We ran HSE06 on NaCl-type HoN and found that its length of lattice vector a is 4.849 Å. Measurements on HoN (Fm-3m) find a = 4.874 Å (NaCl type).